Computed values

compound & space group & system & method & result \\
\hline
ScZrPd6 & P4/mmm & (111) surface & r2SCAN & surface energy 1.9 J/m2 \\
YCa$_{2}$C$_{6}$ & I4/mmm & - & r2SCAN & formation energy -0.2 eV/atom \\
Ba$_{4}$As$_{3}$ & I-43d & - & LDA & volume 33 Å³/atom \\
WV$_{3}$ & Fm-3m & (331) surface & r2SCAN & surface energy 2.9 J/m2 \\
Be$_{2}$GeSiN$_{4}$ & Pmn2$_{1}$ & - & r2SCAN & magnetic moment 0.0 μB/atom \\
AlInSe$_{3}$ & Cmc2$_{1}$ & - & DD-r2SCANH with spin-orbit coupling & computed band gap 2.1 eV \\
GaNi$_{4}$Zr$_{4}$Ge$_{2}$As & I-42m & - & r2SCAN & computed least direct gap 0.78 eV \\
Al$_{3}$InAs$_{4}$ & R3m & - & r2SCAN+rVV10 & formation energy -0.5 eV/atom \\